Crystal & System & Theory & Remark & N↑ − N↓ in the atom's Voronoi cell [electrons] \\
\hline
β-SiC & Au_Si center, 3C polytype, charge -1, spin 1, about C3v symmetry, nucleus: Si with 4 C at 1.83 to 1.89 Å, 3.16 Å from the atom with the most spin, mean of 3 alike & DD-PBE0 on HSE06 geometries & the ground state is unsure & 0.003 \\